* Al7ScN8 (Cm), platinum-on-aluminum substitution, ordered alloy, Wyckoff position 2a, coordinated by 4 N at an average distance of 1.91 Å: DFT (r2SCAN) shortest Pt–N separation, defect charge +3 1.90 angstrom, off-center distance of the Pt dopant, charge state +3 0.35 angstrom, shortest Pt–N separation, defect charge +2 1.97 angstrom, off-center distance of the Pt dopant, charge state +2 0.35 angstrom, shortest Pt–N separation, defect charge 0 2.10 angstrom, off-center distance of the Pt dopant, charge state 0 0.36 angstrom
* Si2CN4 (Aea2), platinum-on-carbon substitution: DD-RSH-CAM shortest Pt–N separation, defect charge -4 1.97 angstrom, off-center distance of the Pt dopant, charge state -4 1.23 angstrom